Ge1 S2 Se2 Sn1, 2D sheet, with the lattice vectors of ZrSnS$_2$Se$_2$
functional: GGA-PBEsol
IP: 6.19 eV